Simulation summary

According to r²SCAN, interstitial Co in HfZrO4 (Cmmm) has a Bader charge of the Co atom (defect charge +4) of 1.61 e, a Bader charge of the Co atom (defect charge +3) of 1.40 e, a Bader charge of the Co atom (defect charge +1) of 0.84 e and a Bader charge of the Co atom (defect charge -1) of 0.07 e.
According to r2SCAN+rVV10, a Co interstitial in rhombohedral Sb2Te3 (R-3m, no. 166) (remark: this charge state isn't settled) has a Bader charge of the Co atom (defect charge +1) of 0.41 e and a Bader charge of the Co atom (defect charge -1) of -0.09 e.
According to r2SCAN+rVV10, a top Co atom (originally bonded to 5 F) carrying 2 CH3 (the surface has 2 F fewer) on (110) surface of CoF2 (surface unit cell of 1.25 nm²) has a Bader charge of the Co atom of 1.11 e, a total Bader charge of the ligands of -0.81 e, an outward displacement of the Co atom of 1.80 Å, a length of the Co atom's shortest bond to the surface of 2.02 Å and a number of the Co atom's remaining bonds to the surface of 2.